{"compound": "LiTi2Ru3", "space_group": "No. 164", "method": "r²SCAN", "density ρ [g/cm³]": 8.21, "E_compound − E_competing phases [meV per atom]": 155, "cohesive energy (E_coh) [eV per atom]": 5.38, "N(E_F) [per eV per atom]": 0.69}
{"compound": "rock-salt molybdenum monocarbide", "method": "r²SCAN", "density ρ [g/cm³]": 8.65, "cohesive energy (E_coh) [eV per atom]": 6.46, "N(E_F) [per eV per atom]": 0.583, "experiment": "density = 9.15 g/cm³ (fcc)"}
{"compound": "La3CuSnO7", "space_group": "No. 173", "method": "r²SCAN", "density ρ [g/cm³]": 6.59, "cohesive energy (E_coh) [eV per atom]": 6.00}
{"compound": "ZnBeP2Se6", "space_group": "No. 146", "method": "r2SCAN+rVV10", "density ρ [g/cm³]": 4.64, "cohesive energy (E_coh) [eV per atom]": 3.23}
{"compound": "Hg3Sb2O6", "space_group": "No. 162", "method": "r2SCAN+rVV10", "density ρ [g/cm³]": 6.34, "cohesive energy (E_coh) [eV per atom]": 3.31}
{"compound": "MgIrSn4", "space_group": "I4/mcm", "method": "r²SCAN", "density ρ [g/cm³]": 8.56, "cohesive energy (E_coh) [eV per atom]": 3.79, "N(E_F) [per eV per atom]": 0.454}
{"compound": "CoB2N2", "space_group": "No. 156", "method": "r²SCAN", "density ρ [g/cm³]": 5.13, "E_compound − E_competing phases [meV per atom]": 229, "cohesive energy (E_coh) [eV per atom]": 6.21, "N(E_F) [per eV per atom]": 0.16}
{"compound": "CaIr2B2", "space_group": "Fddd", "method": "r²SCAN", "density ρ [g/cm³]": 10.12, "E_compound − E_competing phases [meV per atom]": -99, "cohesive energy (E_coh) [eV per atom]": 6.52, "N(E_F) [per eV per atom]": 0.14}